First-principles data

Si₃Ge (P-4m2) doped with magnesium to 7.5×10²⁰ cm⁻³ (6.25% of the germanium sites) (ordered alloy, periodic array of neutral dopants, at the undoped r2SCAN lattice, site symmetry -42m) was studied in r²SCAN (remark: not checked against measurements), where its mean nearest-neighbour distance of magnesium equals 2.548 angstrom, its displacement Δr of Mg relative to the host lattice site equals 0.00 angstrom and its average first-nearest-neighbor (1NN) distance at the host site prior to substitution equals 2.396 angstrom.